DFT results

r²SCAN+rVV10 run on hydroxylated β-Ga2O3(010), with 5.8 terminal OH and 5.8 bridging OH per nm², F atom (bonded to Ga of the surface; accepting an H bond from O) of reacted HF (split into F (on Ga) and H2O (with OH from the slab, with no bond to the surface)), coverage 0.73 per nm² (remark: other products may be lower) finished: F–Ga bond length to the surface = 1.83 Å, d(H···A) of the H-bond accepted from O = 1.77 Å, z − z(top heavy atom of the adsorbate-free surface) = -0.4 Å